DFT results

ordered AlP0.5Sb0.5 (R3m, No. 160), (11-20)-plane biaxial strain: -1.6%; PBEsol (remark: without LO-TO splitting); ω_max(Γ): 428 1/cm
ordered Sn0.5Ge0.5S0.5Se0.5, nanosheet, uniaxial strain εxx = +2%, x ∥ shortest lattice vector; WC; electron affinity: 3.77 eV